{"compound": "Ag5Pt", "space_group": "Pmmm, no. 47", "method": "r²SCAN", "N(E) within ~0.4 eV of EF [states/eV per atom]": 0.292}
{"compound": "TaNb6VSe4", "space_group": "I4mm, no. 107", "method": "SCAN+rVV10", "N(E) within ~0.4 eV of EF [states/eV per atom]": 0.558}
{"compound": "Zr2TiO", "space_group": "C2/c, no. 15", "method": "r2SCAN+D3(BJ)-ATM", "N(E) within ~0.4 eV of EF [states/eV per atom]": 0.629, "E_mix (ref. Zr3O and Ti3O, both R-3c) [meV per atom]": 47.40}
{"compound": "La2Rh4NiPtB2", "space_group": "I4/mmm, no. 139", "method": "optB88-vdW", "N(E) within ~0.4 eV of EF [states/eV per atom]": 0.248, "E_mix (ref. LaRh2PtB and LaRh2NiB, both P4/mmm) [meV per atom]": -1.399}
{"compound": "Al2GaB6", "space_group": "R-3m, no. 166", "method": "WC", "N(E) within ~0.4 eV of EF [states/eV per atom]": 0.131}
{"compound": "Ba4Mg2PdAuSn4", "space_group": "Imm2, no. 44", "method": "r²SCAN", "N(E) within ~0.4 eV of EF [states/eV per atom]": 0.737}
{"compound": "HfTa2W3C6", "space_group": "P4mm, no. 99", "system": "keeping the HfTa2Nb3C6 lattice", "method": "HSE03+SOC", "N(E) within ~0.4 eV of EF [states/eV per atom]": 0.365}
{"compound": "Hf2Zr2VMoNi2", "space_group": "I4mm", "method": "r2SCAN+rVV10", "N(E) within ~0.4 eV of EF [states/eV per atom]": 0.822, "spin polarization near the Fermi level [%]": -12.83, "maximum local spin moment [Bohr magnetons]": 2.143}